Simulation summary

[RPBE] rock-salt HfC (Fm-3m), (100) surface: oxygen adsorption energy calculated with the RPBE functional = 0.13 eV
[RPBE] Fe2Co13 (P-1), (-113) surface: oxygen adsorption energy calculated with the RPBE functional = -0.334 eV
[RPBE] TaZn2Al (P4/mmm), (111)-oriented surface: oxygen adsorption energy calculated with the RPBE functional = -1.52 eV
[RPBE] Zr2CuSb3 (P2_1/m), (001)-oriented surface: oxygen adsorption energy calculated with the RPBE functional = -0.31 eV, ΔE_ads(CO) at the RPBE level = -0.72 eV, RPBE adsorption energy of O relative to that of CO = 0.42 eV
[RPBE] Fe8Al (I4/mmm), (110)-oriented surface: oxygen adsorption energy calculated with the RPBE functional = -0.67 eV
[RPBE] HoTiGe (P4/nmm), (100)-oriented surface, slab: large: oxygen adsorption energy calculated with the RPBE functional = -3.362 eV
[RPBE] Nb4GaC2 (P63/mmc), (0001) surface, slab: large: oxygen adsorption energy calculated with the RPBE functional = -2.295 eV
[RPBE] CuPdO2 (P42/mmc), (201) surface: oxygen adsorption energy calculated with the RPBE functional = 2.37 eV, chlorine adsorption energy calculated with the RPBE functional = -0.55 eV, RPBE adsorption energy difference E_ads(O) − E_ads(Cl) = 2.92 eV
[RPBE] TlCu2O2 (Imma), (110)-oriented surface (remark: relaxed again to a b axis 6% longer than its try's): oxygen adsorption energy calculated with the RPBE functional = 1.78 eV, chlorine adsorption energy calculated with the RPBE functional = -0.54 eV, RPBE adsorption energy difference E_ads(O) − E_ads(Cl) = 2.32 eV
[RPBE] Pt5ZnAs (P4/mmm), (001)-oriented surface, slab: large: oxygen adsorption energy calculated with the RPBE functional = 1.541 eV
[RPBE] LaNi8P2 (C2/m), (310)-oriented surface: oxygen adsorption energy calculated with the RPBE functional = -0.65 eV, carbon adsorption energy calculated with the RPBE functional = 1.88 eV, RPBE adsorption energy difference E_ads(C) − E_ads(O) = 2.527 eV
[RPBE] Pt2SeS (P-4m2): oxygen adsorption energy calculated with the RPBE functional = 1.70 eV